Compound  Space group  System  experiment  Theory  Calculated band gap [eV]
rutile SnO2  P42/mnm  +1.5% biaxial strain in the (001) plane, other dimensions held  unstrained SnO2 (P42/mnm): band gap = 3.5 eV (approximate)  HSE06@PBE  2.07